Simulation summary

r²SCAN predicts that Al on Si's site next to interstitial H in HfSiO4 in I41/amd (charge 0) has an atoms-in-molecules (AIM) charge of one hafnium atom 3.6 Å from the defect's center of 2.73 e, an atoms-in-molecules (AIM) charge of one hafnium atom 3.8 Å from the defect's center of 2.73 e, an atoms-in-molecules (AIM) charge of one hafnium atom 4.4 Å from the defect's center of 2.73 e and an atoms-in-molecules (AIM) charge of one oxygen atom 4.9 Å from the defect's center of -1.47 e.
RPBE//r2SCAN+rVV10 gives the reaction O(surface) + Cl2(g) → 2 Cl(surface) + 1/2 O2(g) on α-Al2O3(1-102) (initially bare) after replacement of 1.6 O/nm² with 2 Cl per O (in-plane supercell area: 1.22 nm2) (remark: not checked against measurements; a rebuilt layer, which a real surface needn't reach) an avg. reaction energy, zero to current coverage of -0.52 eV.
ωB97M-V/SMD//B3LYP-D4 gives the aqueous reaction of H3PO4 plus H3O⁺ with Si(OH)3-OB(OH)2 (a cluster representing borosilicate glass) that breaks the Si-O bond (1 M pre-complexed etchant, +3 explicit H2O, associative route) (remark: this method missed its lab check; the change with temperature is unreliable) a Gibbs energy of activation at 80 °C taken as the largest increase from the reactants or any preceding minimum of 79.5 kJ mol⁻¹, a log10 of the reaction rate per bond in 1/s from the Eyring equation at 80 °C with the preassociated etchant complex at 1 M of 1.1, a Gibbs energy of activation at 160 °C taken as the largest increase from the reactants or any preceding minimum of 99.2 kJ mol⁻¹ and a log10 of the reaction rate per bond in 1/s from the Eyring equation at 160 °C with the preassociated etchant complex at 1 M of 1.0.
HSE06 on r2SCAN geometries predicts that an In atom (with a share of the trapped electrons; neighbours O at 2.08, 2.23, 2.41 and 2.51 Å; nearest metal Ga at 2.69 Å; 1.58 Å from the defect) at an O vacancy holding one H (charge -1; as H on metal; the missing O was bonded to 1 In and 2 Ga; nearest metals Ga at 1.5 Å, In at 1.6 Å, Ga at 2.3 Å, Ga at 3.3 Å and In at 3.4 Å) in amorphous In-Ga oxide (In:Ga = 1:2) (remark: such values missed their lab check, which had only other elements; a learned potential made the glass; metals trap two of the electrons, and in HSE06 such forms are almost never as stable as charge +1; the sign means little, as η is near 1) has a C_Q(¹¹⁵In) of 339 MHz and a quadrupolar asymmetry of 0.96.
B3LYP-D4/C-PCM with no outer waters gives aqueous [WOCl(OH)3(H2O)]⁻ (distorted octahedral, doublet) a length of the O–H bond to the most positive H atom of 0.971 Å, a zero point energy EZP of 177.4 kJ mol⁻¹ and a coordination number of tungsten of 6.
HSE06 on r2SCAN geometries predicts that an O atom (bonded to 3 In; 2.86 Å from the defect) at an O vacancy holding one H (charge +1; as H on metal; the missing O was bonded to 2 In, 1 Ga and 1 Zn; nearest metals Ga at 2.1 Å, In at 2.2 Å, Zn at 2.3 Å, In at 2.9 Å and Ga at 3.5 Å) in a-In–Ga–Zn–O with cation ratio In:Ga:Zn = 2:3:1 (remark: such values missed their lab check; a learned potential made the glass) has a ¹⁷O C_Q of 5.21 MHz.
HSE06 gives a Cd–S defect pair (Cd_{Ga}–S_{P}) in zincblende gallium monophosphide in No. 216 (most favourable atomic arrangement for each defect charge) (remark: not checked against measurements) a lowest eigenvalue of the elastic dipole tensor in charge state 0 (positive for lattice expansion) of 4.5 eV, a P2 (q = 0), elastic dipole tensor eigenvalue with P1 ≤ P2 ≤ P3 (positive for expansion) of 5.4 eV and a P1 in the 0 charge state (elastic dipole principal values ordered P1 ≥ P2 ≥ P3, positive for dilatation of the crystal) of 5.4 eV.
r2SCAN+rVV10 gives an unsupported 6-cation-layer ZrO2 (111) slab cleaved from the monoclinic P21/c phase (bare, Al_Zr and H_i co-doping, 1 and 1 per 49 Å² cell, dopants in the subsurface cation layer) (remark: not checked against measurements; the k-mesh can miss a band edge) an ionisation potential of the dopant-side surface of 7.13 eV, a VBM depth below the far-side vacuum level of 6.90 eV, an electron affinity χ on the dopant side of 3.10 eV, a far-side electron affinity of 2.86 eV and a computed VBM–CBM gap (counting any surface states) of 4.04 eV.
HSE06-D3(BJ)//r2SCAN+rVV10 gives the etch step *Ge + *OH + HCl(g) → *Ge-Cl + H2O(g) (HCl turning OH into H2O; once the site has reacted with 1 HCl) on bare rutile GeO2(110) (1.07 nm² cell) (remark: not checked against measurements; sensitive to the slab's thickness) an adsorption energy E_ads before reaction (negative = exothermic) of -0.55 eV, an overall reaction energy (isolated reactants to isolated products) of 1.43 eV, a ΔE on going from isolated reactants to isolated products at the preferred site among those tested of 0.50 eV and a relative energy of the adsorbed product state (separated reactants = 0) of -0.64 eV.
CCSD(T)//ωB97X-D3(BJ) gives the gas-phase dissociative electron attachment e⁻ + LaCl2(OEt) → LaCl(OEt)⁻ + Cl (remark: not checked against measurements) a thermodynamic threshold (T = 0 K) of 4.16 eV.
r2SCAN on r2SCAN+rVV10 geometries gives an F atom (in F5Mo; bonded to Mo; F-Mo 1.85 Å; one of 2 alike) of reacted MoF6 (split into F5Mo (on O and W) and F (on W)) on W(110)-(2×1) with 0.5 ML of O in threefold hollow sites (θ = 0.88 nm⁻²) (remark: other products may be lower) a F Bader charge (ground state) of -0.57 e, a Bader charge on F in the core-hole state, including the charge of the hole of 0.03 e and a screening electrons gained by the adsorbate with the core hole (Bader count, which overstates charge transfer) of 0.83.
optB88-vdW//rev-vdW-DF2 predicts that SiHCl3* on Si-terminated CoSi2(111) at a preadsorbed Cp coverage of 4.0 nm⁻² (periodic surface cell of 1.49 square nanometres) (remark: the same calculation in rev-vdW-DF2 missed its lab check on clean surfaces; the layer has a lower arrangement that the search missed; the clean surface's cell may differ in width) has a ΔE_ads relative to the clean surface (positive = weaker adsorption) of -0.10 eV.
r2SCAN ΔSCF on r2SCAN+rVV10 geometries predicts that a surface Hf atom (bonded to 4 O and 2 F, and to F of the adsorbate; 0.8 Å below the adsorbate-free surface's top heavy atom) beside reacted NF3 (split into NO (with O from the slab, with no bond to the surface) and 3 × F (on Hf)) on fluorinated (001) surface of monoclinic HfO2 with a bridging F coverage of 7.6 nm⁻² (θ = 0.95 nm⁻²) (remark: its lab check passed, but had no case like this; one of several forms of this termination; the surface is metastable, as it has a lower form; its calibration, in a metal, may not carry over; other products may be lower; less sure for a transition metal in a compound) has a Hf 4f7/2 core ionization energy (relative to the vacuum level of the surface with no adsorbate, calibrated using one experimental peak) of 22.60 eV.
r2SCAN+rVV10 predicts that a lone Sb adatom at a step of Pt(100) whose edge runs along a close-packed row (remark: not checked against measurements; the program warned about an electronic state) has an energy change on adsorbing a free atom at the step's foot (negative if bound) of -5.716 eV.
HSE06 predicts that interstitial Ta (Ta_{i}) in β-trisilicon tetranitride (spin state with total moment 2 μB for defect charge +3 and 3 μB for defect charge +2) has a generalized coordinate change ΔQ, charge states +3/+2 of 0.64 amu^½ Å and a largest shift in atomic position between the relaxed +3 and +2 charge states of 0.05 Å.
r2SCAN+rVV10//rev-vdW-DF2 predicts that RuF5* → RuF4* + F* on Ru(0001) precovered with 5.9 CH3/nm² (periodic surface cell of 1.02 square nanometres) (remark: the same calculation in rev-vdW-DF2 missed its lab check on clean surfaces' barriers) has a forward barrier Ea,fwd, referenced to the adsorbed reactant of 0.85 eV, a transition-state energy relative to the gas-phase reactant of -3.84 eV and a change in transition-state energy from the clean surface, with both energies relative to the gas of 0.67 eV.